First-principles data

## clean Ru(0001) surface, reaction RuO4 → RuO3* + O* at a full inhibitor layer of octylphosphonic acid (bound by OctPO3H2 → PC8H18O3* + ½ H2; 5.7 per nm²), cell footprint 1.57 nm²
r2SCAN+rVV10 results
remark: not checked against measurements; its electronic state is in doubt; the top may be a constrained point on the way into the layer
TS energy relative to separated reactants: 1.73 eV
shift of the transition-state energy by the inhibitor, inhibited less uninhibited surface, each at its best site: 6.99 eV

## amorphous SiO2 surface bearing 4.1 OH groups per nm², trimethylgallium adsorbed on a full inhibitor layer of (dimethylamino)trimethylsilane (bound by SiMe3(NMe2) + H* → SiC3H9* + C2H7N; 2.8 per nm²), less one molecule per cell,, cell footprint 1.45 nm²
r2SCAN+rVV10 results
remark: one patch of a glass that a learned potential made; the slab has a lower form
shortest Ga–O distance between the molecule and the surface (Ga in the molecule, O in the surface): 2.26 angstrom
vertical position of the precursor's Ga atom relative to the topmost non-hydrogen atom of the unperturbed layer, positive above: 0.0 angstrom
net molecular charge in the adsorbed state (Bader partitioning): -0.02 e

## clean W(110) surface, reaction MoO2(acac)2 → C10H13MoO6* + H* (by C-H scission; MoO2(acac)2 = bis(acetylacetonato)dioxomolybdenum) at a full inhibitor layer of aniline (bound by aniline → C6H6N* + ½ H2; 2.7 per nm²), less one molecule per cell,, cell footprint 1.48 nm²
optB88-vdW//r2SCAN+rVV10 results
remark: not checked against measurements
TS energy relative to separated reactants: -3.50 eV
ΔE‡ (from the adsorbed state): 1.04 eV
shift of the transition-state energy by the inhibitor, inhibited less uninhibited surface, each at its best site: 1.69 eV
energy change of reaction from isolated reactants to adsorbed products: -4.27 eV

## amorphous HfO2 surface bearing 6.7 OH groups per nm², reaction OH* + Hhfac → hfac* + H2O (Hhfac = hexafluoroacetylacetone (enol)), 1.19 nm² surface unit cell, gas-phase pressure of 10 Pa
transition-state theory on optB88-vdW//r2SCAN+rVV10 results
remark: r2SCAN+rVV10 missed its lab check on sticking probabilities; one patch of a glass that a learned potential made
log10 of the reactive uptake coefficient at 250 °C: 0.0

## TiN(100) (clean surface), reaction Ru(acac)2(CO)2 → C12H13O6Ru* + H* (by C-H scission, with the H going to the surface's N; Ru(acac)2(CO)2 = bis(acetylacetonato)dicarbonylruthenium), 1.78 nm² surface unit cell, gas-phase pressure of 10 Pa
transition-state theory on rev-vdW-DF2//r2SCAN+rVV10 results
remark: this method missed its lab check on sticking probabilities; the adsorbed molecule has a nearly broken bond; the product can fall back, so it assumes a further step that takes 1 s
log10 of the net rate per site in s⁻¹ at 150 °C, ignoring competing reactions: -11.7
log10 of the net rate per site in s⁻¹ at 250 °C, ignoring competing reactions: -10.0
log10 of the net rate per site in s⁻¹ at 350 °C, ignoring competing reactions: -8.8
log10 of the net rate per site in s⁻¹ at 450 °C, ignoring competing reactions: -8.0

## β-Si3N4(0001) with 6.0 OH and 6.0 NH per nm², carrying the product of O-H* + RuCpEt(CO)2 → O-Ru(C5H5)(CO)2* + C2H6, reaction Ru(C5H5)(CO)2* + H2 → RuH(CO)2* + CpH, 1.50 nm² surface unit cell, gas-phase pressure of 10 Pa
transition-state theory on ωB97M-V//r2SCAN+rVV10 results
remark: not checked against measurements; a lower path may exist; the slab has a lower form; with estimated vibrations
log10[k(250 °C)/s⁻¹] for the adsorbed precursor state reacting: -9.6

## amorphous MoO3 with 4.1 OH per nm² (a model of molybdenum's native oxide), carrying the product of O-H* + MoO2(acac)2 → O-MoO2(acac)* + Hacac, reaction MoO2(acac)* + H2 → MoHO2* + Hacac, cell footprint 1.46 nm²
ωB97M-V//r2SCAN+rVV10 results
remark: not checked against measurements; one patch of a glass that a learned potential made; the precursor's own reaction is doubtful
ΔE_rxn (separated reactants → separated products): 1.99 eV

## bare Cu(111), reaction Ru(EtCp)(NC4H4) → C11H12NRu* + H* (by C-H scission; Ru(EtCp)(NC4H4) = (ethylcyclopentadienyl)(pyrrolyl)ruthenium) at a full inhibitor layer of aniline (bound by aniline → C6H6N* + ½ H2; 5.4 per nm²), less one molecule per cell,, 1.48 nm² cell, gas at 10 Pa
transition-state theory on r2SCAN+rVV10 results
remark: not checked against measurements; assumes that the H is carried off; the top may be a constrained point on the way into the layer; with estimated vibrations
log10 of the net rate per site in s⁻¹ at 150 °C, ignoring competing reactions: -18.8
log10 of the net rate per site in s⁻¹ at 250 °C, ignoring competing reactions: -15.3
log10 of the net rate per site in s⁻¹ at 350 °C, ignoring competing reactions: -12.9

## amorphous Al2O3 surface bearing 7.2 OH groups per nm², MoO2Cl2 adsorbed on a full inhibitor layer of (dimethylamino)dimethyl(octyl)silane (bound by SiMe2(nOct)(NMe2) + H* → SiC10H23* + C2H7N; 2.7 per nm²), less one molecule per cell,, cell footprint 1.11 nm²
transition-state theory on r2SCAN+rVV10 results
remark: not checked against measurements; it binds more strongly between the inhibitors; one patch of a glass that a learned potential made; rates may be too high at low temperature; the slab has a lower form; with estimated vibrations
250 °C rate constant for desorption as the intact molecule, as log10(k/s⁻¹): 12.8

## (110) face of molybdenum with a half monolayer of atomic oxygen adsorbed in threefold hollow positions (2×1 periodicity), HfCl4 adsorbed on a full inhibitor layer of butanethiol (bound by BuSH → C4H9S* + ½ H2; 5.0 per nm²), less one molecule per cell,, cell footprint 1.82 nm²
transition-state theory on optB88-vdW//r2SCAN+rVV10 results
remark: not checked against measurements; the reference layer relaxed to a lower form; with estimated vibrations
150 °C rate constant for desorption as the intact molecule, as log10(k/s⁻¹): 10.9
250 °C rate constant for desorption as the intact molecule, as log10(k/s⁻¹): 12.0
350 °C rate constant for desorption as the intact molecule, as log10(k/s⁻¹): 12.7